First-principles data

Within r2SCAN+rVV10, orthorhombic Mg4Te3S in Pmm2 is found to have a formation energy of -1.2 eV/atom.

Within r2SCAN+rVV10, cubic La3HgO in Pm-3m is found to have a formation energy of -1.5 eV/atom.